DFT results

| formula | space group | method | remark | thermal expansion coefficient along the c axis at 300 K [10⁻⁶/K] |
|---|---|---|---|---|
| delafossite InCuO2 | R-3m | PBEsol | doubtful | 2.285 |